Computed values

the reaction Ru(Me-amd)2(CO)2* → Ru(Me-amd)2(CO)* + CO* on Ru(0001) precovered with 12.6 Si per nm², 1.59 nm² cell, Me-amd: N,N'-dimethylacetamidinate
functional: optB88-vdW//rev-vdW-DF2
remark: the same calculation in rev-vdW-DF2 missed its lab check on clean surfaces' barriers; the surface itself rearranges; an adsorbed state may be short-lived; the layer has a lower arrangement that the search missed; the layer rearranges into a lower form than its reference; the search may have missed a lower arrangement of the layer; DFT didn't follow the whole path
activation energy from the adsorbed reactant: 0.55 eV